DFT results

At the r²SCAN level, AgBO₂ (Cc) shows an electron density of states mass of 0.88 m_e, an effective density of conduction states at 300 K of 2.1e+19 per cm³, a distance to the next conduction band of 2.40 eV, a hole mass of 1.2 m_e, a hole density of states mass of 1.8 m_e and an effective density of valence states at 300 K of 6.1e+19 per cm³.